Q: What does LAK on r²SCAN geometries give for an O atom (bonded to 2 In and 1 Ga; 3.42 Å from the defect) at an O vacancy holding two H (charge 0; as two H on metals; the missing O was bonded to 1 In and 2 Ga; nearest metals Ga at 2.0 Å, Ga at 2.0 Å, In at 2.4 Å, Zn at 2.9 Å and Zn at 3.0 Å) in amorphous InGaZnO4 (a-InGaZnO4) (remark: such values missed their lab check; a learned potential made the glass)?
A: The ¹⁷O QCC (C_Q) is 3.50 MHz.

Task: estimate the HSE06 on r²SCAN geometries result for an O atom (bonded to 1 In and 3 Zn; 2.91 Å from the defect) at an O vacancy holding one H (charge +1; as H on metal; the missing O was bonded to 2 In and 2 Zn; nearest metals In at 1.9 Å, Zn at 2.5 Å, In at 2.6 Å, Zn at 3.0 Å and Zn at 3.4 Å) in In-Ga-Zn oxide (amorphous, 1:1:2 metal atomic ratio) (remark: such values missed their lab check; a learned potential made the glass).
Answer: ¹⁷O QCC (C_Q) -4.25 MHz